Computed values

Calculations on the (110) face of L21 ScPt₂In (4.6 Å thin film) with vdW-DF3-opt1 (remark: doubtful: it includes the strain energy of another functional's geometry) yield a γ_surf of 1.29 J m-2.
Calculations on Hf₅NbN₆ in R32, rhombohedral with DFT-HSE06 yield a DOS within ~0.4 eV of E_F of 0.223 states/eV per atom, a Hill shear modulus of 178.6 GPa, a modulus of elasticity (Hill average) of 444.3 GPa, an elastic modulus C11 of 574.5 GPa, an elastic modulus C12 of 155.8 GPa and an elastic modulus C13 of 135.4 GPa.
With SCAN+rVV10, we obtain for a neutral Se vacancy in K2PdSe2 in Immm (35-atom cell) a calculated max. energy gap near E_F of 0.727 eV and a calculated highest occupied to lowest unoccupied eigenvalue gap of 0.727 eV.
Calculations on Cl substituting for S (site 1 of 5) in Sn3Pt2S10 in C2/m (1 in 30) with rVV10 yield a substitution energy of -0.28 eV.
With DFT-r2SCAN, we obtain for the (111) surface of Fr2WBr6 in Fm-3m (18.5 Å film) a ⟨d_NN⟩ of 2.827 Å, a height difference between the highest and lowest nuclei in the film of 15.58 Å and a closest atom–atom distance of 2.535 Å.
Calculations on Y_Ba in NaBa₃RuO₆ in R3̄c, rhombohedral (site fraction 1/12) with DFT-PBEsol (remark: not the ground state) yield a total spin magnetic moment of the cell of 11 μB and a highest spin moment of any atom of 1.500 μB.
Calculations on the (112̄0) face of In₄AlP₄Sb in Cm, monoclinic (8.4 Å thin film) with vdW-DF-cx (remark: doubtful: it includes the strain energy of another functional's geometry) yield a γ_surf of 0.63 J m-2.
Calculations on neutral V_S (site 1 of 3) in Zn₆S₃SeTe₂ in Cm, monoclinic (24 atoms per supercell) with DD-RSH-CAM yield a calculated max. energy gap near E_F of 2.185 eV and a calculated highest occupied to lowest unoccupied eigenvalue gap of 2.185 eV.
Calculations on Cu_Ni in Li₂NiO₆I in R3, rhombohedral (site fraction 1/4) with vdW-DF2 (remark: doubtful: it includes the strain energy of another functional's geometry) yield a substitution energy of 1.08 eV.
With DFT-r2SCAN, we obtain for Ti₂CN in P1̄, triclinic a DOS within ~0.4 eV of E_F of 0.309 states/eV per atom.
Calculations on neutral V_Sb (next to 2 Al and 2 In) in In₃Al₂Sb₅ in I4̄m2, tetragonal (30 atoms per supercell) with DFT-r2SCAN (remark: doubtful: the moment doesn't fit the electron count, so bands are partly filled on this k-mesh) yield a total spin magnetic moment of the cell of 0.687 μB and a highest spin moment of any atom of 0.084 μB.
Calculations on YCu₄P₂ in P4₂/mnm, tetragonal with PET-OMat-S (machine-learned potential) yield a lowest zone-center optical phonon frequency (negative if imaginary) of 83.77 1/cm.
With sX-LDA, we obtain for Mg₂SeTe in R3̄m, rhombohedral a calculated bandgap of 0.66 eV.
Calculations on the (100) face of CaNi₂O₅ in Pmmn, orthorhombic (8.9 Å thin film) with r2SCAN+rVV10 yield a total magnetic moment per atom of 0.25 μB per atom.
Calculations on the (100) face of Au₂Ag in Cmcm, orthorhombic (6.1 Å thin film) with DFT-r2SCAN (remark: doubtful) yield a DOS within ~0.2 eV of E_F of 0.310 states/eV per atom.
Calculations on neutral V_Mo (site 1 of 3) in Ta₃Mo₃C₄ in P4mm, tetragonal (40 atoms per supercell) with DFT-PBEsol yield a DOS within ~0.4 eV of E_F of 0.511 states/eV per atom.
Calculations on the (001) face of Fe₂GeO₅ in Cmcm, orthorhombic (14.2 Å thin film) with DFT-PBEsol yield a DOS within ~0.2 eV of E_F of 0.357 states/eV per atom, a spin polarization near the Fermi level of 5.87 % and a highest spin moment of any atom of 3.648 μB.
Calculations on a (100)-oriented slab of SrScIn (roughly 7 angstroms thick, using the ordered phase's crystallographic axes, outermost indium atoms replaced by tin) with HSEsol yield a work function φ of 3.20 eV.
Calculations on HfNb₂Ga₂ in P4/mbm, tetragonal with vdW-DF-C09 yield a DOS within ~0.2 eV of E_F of 0.654 states/eV per atom.
With SCAN+rVV10, we obtain for a neutral B interstitial in Ba3Zn4Ge2 in C2/m (27-atom cell, from the pure elements) (remark: doubtful: it includes the strain energy of another functional's geometry) a formation energy E_f of 1.86 eV.
With DFT-PBEsol, we obtain for the (010) face of Ti₂VSi₂Ge in Cmmm, orthorhombic (12.8 Å thin film) a DOS within ~0.2 eV of E_F of 0.653 states/eV per atom.
With BEEF-vdW, we obtain for neutral V_Ta in TaPtTe₅ in P2₁/m, monoclinic (28 atoms per supercell) a DOS within ~0.4 eV of E_F of 0.377 states/eV per atom.
Calculations on a sheet of In2TeSe in P-3m1 (1 layer) with DFT (LDA) (remark: doubtful) yield a VBM depth below vacuum of 5.44 eV.
With DFT-PBEsol, we obtain for the (10-10) surface of CrIr2 in P-62m (12.4 Å film) a total magnetic moment per atom of 0.23 μB per atom.
With rMS-RPBEl, we obtain for ScHfPt₄Si₂ in Amm2, orthorhombic (remark: doubtful: it includes the strain energy of another functional's geometry) a ΔH_f of -1.15 eV per atom.
Calculations on Ir substituting for Co in MgLa2CoO6 in R-3 (1 in 4) with DFT-PBEsol yield a DOS within ~0.4 eV of E_F of 0.422 states/eV per atom, a spin polarization near the Fermi level of -63.23 %, a total spin magnetic moment of the cell of 4 μB and a highest spin moment of any atom of 0.868 μB.
With DFT-r2SCAN, we obtain for Mg6VCrO8 in P4/mmm a DOS within ~0.4 eV of E_F of 0.064 states/eV per atom, a spin polarization near the Fermi level of 98.40 % and a highest spin moment of any atom of 3.375 μB.
Calculations on MnFe2Ni in R-3m with DFT-PBEsol (remark: doubtful) yield an a of 2.435 Å, a c-axis lattice parameter of 24.10 Å, a ρ of 9.069 g/cc, a ⟨d_NN⟩ of 2.428 Å and a closest atom–atom distance of 2.426 Å.
With DFT (LDA), we obtain for Cd_In (site 2 of 2) in In₄Al₃Sb₇ in Imm2, orthorhombic (site fraction 1/8) (remark: doubtful) a calculated max. energy gap near E_F of 0.279 eV.
With HISS+SOC, we obtain for La₂AlSi in Amm2, orthorhombic a DOS within ~0.2 eV of E_F of 0.715 states/eV per atom and a mean carrier speed at the Fermi energy of 3.217 10⁵ m/s.
With DFT-PBEsol, we obtain for the (010) surface of Ag2CdSiS3Te in Cm (11.8 Å film) a VBM depth below vacuum of 5.71 eV.
Calculations on the (001) surface of RbBeF3 in P212121 (18.8 Å film) with HSEsol yield an EA of 0.48 eV.